Formula	Space group	Case	Theory	E_strain [meV per atom]	Average in-plane normal stress (+ tensile, − compressive) [GPa]
Sc2PbTiO6	R3	(0001) biaxial strain, ε_∥ = +3.6%, ε_⊥ = 0	r²SCAN+rVV10	39.28	13.13